1. Fe<sub>3</sub>Co<sub>4</sub>NiB<sub>4</sub> (iron cobalt nickel boride) (Amm2, #38), Cu incorporated on the Co sublattice (next to 4 B, 2 Co and 9 Fe), 1 in 12: HSE06 hybrid DFT substitution energy 1.06 eV
2. SrWO<sub>4</sub> (strontium tungsten oxide) (C2/c, #15), Ag incorporated on the W sublattice, 1 in 4: r2SCAN meta-GGA net spin moment of the cell 3 μB, largest spin moment on one atom 0.871 μB
3. Rb<sub>2</sub>CuTaSe<sub>4</sub> (rubidium copper tantalum selenide) (Fddd, #70), (010) surface plane, 17.3 Å film: r2SCAN meta-GGA electron affinity 2.99 eV
4. CaFeOSe (P2<sub>1</sub>, #4): HSE06 hybrid DFT lattice constant a 3.894 Å, lattice constant b 5.940 Å, lattice constant c 6.917 Å
5. MgCoCrS<sub>4</sub> (magnesium cobalt chromium sulfide) (Imma, #74), P incorporated on the S sublattice (next to 2 Co, 1 Cr and 1 Mg), 1 in 16: TM net spin moment of the cell 11 μB, largest spin moment on one atom 2.868 μB
6. Co<sub>3</sub>PtNi<sub>2</sub> intermetallic, (001)-oriented film, about 10 Å thick, with Cu for the outermost Co: HSE06 hybrid DFT (remark: doubtful: the run may have ended in a false, metastable or unconverged electronic or spin state) density of states within about 0.2 eV of the Fermi level 0.265 states/eV per atom, spin polarisation near the Fermi level -0.16 %, largest spin moment on one atom 2.155 μB
7. Au<sub>4</sub>Ag<sub>3</sub>Sn<sub>2</sub> intermetallic (C2/m, #12): r2SCAN meta-GGA density of states within about 0.2 eV of the Fermi level 0.233 states/eV per atom
8. La<sub>2</sub>Sc<sub>2</sub>HfZrPt<sub>4</sub> (C222, #21): r2SCAN meta-GGA mean distance from Zr to its 4 nearest neighbours 2.705 Å
9. LaYO<sub>2</sub>Te (I4mm, #107): HSEsol calculated widest gap near the Fermi level 2.243 eV, calculated gap between filled and empty levels 2.243 eV
10. cubic CsK<sub>2</sub>Sb: r2SCAN meta-GGA lattice constant a 8.645 Å [measured: a = 8.61 Å (DO3 type, cubic)]
11. PtAgCu<sub>2</sub> intermetallic (I4/mmm, #139), Ni incorporated on the Cu sublattice, 1 in 16: r2SCAN meta-GGA substitution energy 0.47 eV
12. Rb<sub>2</sub>TiCl<sub>4</sub>Br<sub>2</sub> (I4/mmm, #139), (100) surface plane, 14.3 Å film: PET-OMat-S (machine-learned potential) surface energy 0.06 J/m2